DFT results

Crystal & Symmetry & System & Functional & Remark & Result \\
\hline
Li$_2$MnCrO$_4$ & C2/c & - & DFT-HSE06 & - & computed minimum direct energy gap 3.29 eV \\
ordered Mg$_{0.25}$Hg$_{0.5}$Cd$_{0.25}$S & I$\bar{4}$2m & - & r²SCAN+rVV10 & - & bulk elastic modulus 62 GPa \\
beta-GaS & P6$_3$/mmc & - & r²SCAN+rVV10 & - & lattice thermal conductivity along the most conductive direction at 300 K (dispersion-corrected r2SCAN) 39.5 W/m-K \\
CuV$_2$O$_6$ & P$\bar{1}$ & - & HSEsol & - & volume 12 Å³ per atom \\
Ca$_3$Ta$_2$O$_8$ & I4$_1$/a & - & DFT-HSE06 & - & magnetic moment 0.0 Bohr magnetons per atom \\
2H-MoTe2 & P63/mmc & (0001) surface & r²SCAN+rVV10 & - & surface energy γ 0.2 J/m² \\
Li$_3$CaGa$_2$ & C2/m & - & DFT-r2SCAN & - & formation energy from the elements -0.3 eV/atom \\
Hf$_3$SiO$_8$ & P$\bar{4}$3m & - & DFT-r2SCAN & - & bulk elastic modulus 253 GPa \\
SrSiF6 & R-3m & - & DFT-HSE06 & - & computed minimum direct energy gap 10.20 eV \\
ordered CuGa$_{0.5}$Al$_{0.5}$S$_2$ & I$\bar{4}$ & - & DFT-HSE06 & without LO-TO splitting & highest Γ-point phonon frequency 438 cm-1 \\
Cr$_3$Se$_8$ & R$\bar{3}$ & - & DFT-r2SCAN & - & maximum local magnetic moment 2.84 μ_B; volume magnetization μ$_{0M}$ 0.41 T; absolute DOS spin polarization at E$_F$ 13 %; energy of the lowest non-ferromagnetic order relative to the ferromagnetic state 36 meV per magnetic atom \\
CuHgInTe$_3$ & Cm & - & r²SCAN with independent particles and HSE06's gap & - & polarization anisotropy of the absorption onset 0.15 eV; high-frequency dielectric constant ε$_∞$ in the independent-particle approximation 10.80; theoretical maximum solar cell efficiency for a film 500 nm thick 21.6 %; abs. coeff. (589 nm) 15.83 per μm \\
NaAsTeO6 & P-31c & - & DFT-r2SCAN & - & highest principal lattice thermal conductivity (LTC) at 300 K from an r2SCAN phonon BTE calculation 18.90 W/m-K \\
LaCoGe & P4/nmm & - & r²SCAN, with independent particles & - & Im(ñ) of the film at 365 nm 2.04; film refractive index at 365 nm 2.56 \\
Ga$_4$Al$_2$O$_9$ & P$\bar{3}$c1 & - & DFT-HSE06 & - & computed band gap 5.6 eV \\
SmThN$_2$ (10$\bar{1}$7) & R$\bar{3}$m & - & r²SCAN+rVV10 & - & E$_{vac}$ − E$_F$ 2.5 eV \\